First-principles data

WMnB8 in P2/m was studied in LDA, where its electronic density of states near the Fermi level (within about 0.2 eV) equals 0.202 states/eV per atom, its spin polarization near EF equals 22.18 % and its maximum atom-resolved spin moment equals 0.517 μB.

Within PBEsol, TiZn2 in P63/mmc is found to have a total magnetic moment per atom of 0.0 μB/atom.

Within PBEsol, ordered CdS₀.₅Se₀.₅ in R3m, rhombohedral (-2% biaxial strain in the (0001) plane) is found to have a lowest zone-center optical phonon frequency (negative if imaginary) of 34.22 cm^-1.

Within GFN1-xTB (tight binding), In₂Al₂P₃As in Pm, monoclinic is found to have a volume of 24 A^3/atom.

VZrTiN₃ (vanadium zirconium titanium nitride) in P3m1, trigonal was studied in PET-OMat-S (machine-learned potential), where its Hill-averaged shear modulus GH equals 126.5 GPa, its Hill-averaged Young's modulus equals 323.8 GPa, its elastic constant C11 equals 383.3 GPa, its elastic constant C12 equals 137.7 GPa, its elastic constant C13 equals 194.7 GPa and its elastic constant C33 equals 388.6 GPa.

Within PET-OMat-S (machine-learned potential), VPt₂Si₃ (vanadium platinum silicide) in Pmc2₁, orthorhombic (remark: without LO-TO splitting) is found to have a top zone-centre optical mode of 401 cm^-1.

Within WC, ScNiP in F-43m is found to have a bulk modulus B of 142 GPa.

Within GFN1-xTB (tight binding), GeSi4C5 in R3m is found to have a lowest zone-center optical phonon frequency (negative if imaginary) of 117.5 cm^-1.